Calculated properties

At the PBE+D3(BJ) level, a neutral Se vacancy (site 3 of 4) in NbMo3Se8 (Pmm2) (24-atom cell, from the pure elements) shows a formation energy of 3.30 eV. According to GGA-PBEsol, Cd substituting for Li (10-fold site) in Li2AuAlAs2 (R3m) (25% Cd) has a density of states within about 0.4 eV of the Fermi level of 0.243 states/eV per atom. According to LDA, a (11-20) slab of Ba2N (R-3m) (3.9 Å film) has a surface energy of 0.53 J/m². According to GGA-PBE, a (11-20) slab of TiS (P-6m2) (4.9 Å film) has a density of states within about 0.2 eV of the Fermi level of 1.037 states/eV per atom. At the PW91 level, a (100) slab of In3As2Sb (I-4m2) (4.4 Å film) shows an electron affinity of 3.60 eV. According to GGA-PBEsol, the (11-20) surface of In2PSb (R-3m) (3.9 Å film) has a surface energy of 0.51 J/m². According to GGA-PBEsol, sulfur on the antimony site (site 2 of 2) in Ga3AsSb2 (P3m1) (1 in 8) has a substitution energy of -0.20 eV. At the PBE+D3 level, 4H-SnS2 (P6_3mc) shows a volume of 23.2 Å³ per atom. According to LDA, the neutral arsenic vacancy in Ge3As4 (P-43m) (28-atom cell, Ge-rich) has a formation energy of 1.65 eV. According to LAK, B2 PdMn has a net magnetic moment of 2.24 μB per atom. According to GGA-PBE, a thin (110)-oriented layer of AlP (about 12 Å thick, with Sb for the outermost P) has a computed band gap of 0.00 eV. According to GGA-PBE, the (110) surface of TaOs2Al (Fm-3m) (6.5 Å film) has a density of states within about 0.2 eV of the Fermi level of 0.819 states/eV per atom. At the PW91 level, YSc2N3 (P-3m1) (remark: doubtful: it includes the strain energy of another functional's geometry) shows a formation energy of -1.86 eV per atom. At the PBE+D3(BJ) level, Al7GaTe4Se4 (R3m) shows a formation energy of -0.43 eV per atom. At the MACE-MPA-0 (machine-learned potential) level, ordered Sn0.125Si0.875C (F-43m) shows a Poisson's ratio (Hill average) of 0.220, a Vickers hardness (empirical estimate) of 20.72 GPa, a longitudinal speed of sound in a polycrystal of 9.996 km/s, a transverse speed of sound in a polycrystal of 5.990 km/s and an elastic Debye temperature of 882.8 K. According to RPBE+D3, a freestanding sheet of PbI2 (P6_3mc) (4 layers) has an ionization potential of 5.83 eV.